First-principles data

According to DFT-r2SCAN, Mg substituting on the Cu site at the (211) twin interface in the θ phase CuAl$_{2}$ (substituted for Cu where the boundary is most open, one solute atom per 0.74 nm² of grain boundary) (remark: not checked against measurements; the solute has traded sites with a host atom; the solute relaxes over 1 Å off that site) has a solute segregation energy, referenced to a substitutional site in bulk CuAl$_{2}$ (negative values favour segregation) of -0.88 eV.